Simulation summary

With ωB97M-V//ωB97X-D3(BJ), we obtain for the gas-phase dissociation Y(iPr-fmd)3 → Y(iPr-fmd)2 + iPr-fmd (iPr-fmd: N,N'-diisopropylformamidinato) (remark: not checked against measurements) a dissociation energy at 0 K of 5.43 eV.
Calculations on a F dopant on an O site in baddeleyite (zirconia) (3-coordinate O site, mean O–Zr bond length 2.09 Å, spin-only moments 0 μB (charge +1) and 1 μB (charge 0)) with HSE (remark: the host also self-traps holes; such values missed their lab check) yield a photoluminescence linewidth at 0 K for recombination of a valence-band hole with the defect in charge state 0 of 0.55 eV.
With rev-vdW-DF2, we obtain for the band of the Hf-N stretch of N bonded to two C, Ge and Hf (mixed with the skeletal bend at N bonded to two C, Ge and Hf; skeletal bend at Ge bonded to three Ge and N; one mode per cell) at the reacting site after the step Hf(NMe2)4 → Hf(NMe2)3* + NMe2* on clean p(2×2)-reconstructed Ge(100) surface with asymmetric dimers (lateral cell size 1.3 nm²) (remark: not checked against measurements; the product may have lower forms) an infrared intensity per cell for polarization perpendicular to the surface of 0.6 km/mol.
Calculations on one yttrium atom on an unsupported 1H-MoSe₂ monolayer with two neighbouring columns of selenium removed with rev-vdW-DF2 on r²SCAN+rVV10 geometries (remark: not checked against measurements; the highest hop lies on one face, not in the crossing; leaving the opening costs more) yield an out-of-plane migration barrier through the layer, starting at the deepest site of 0.78 eV.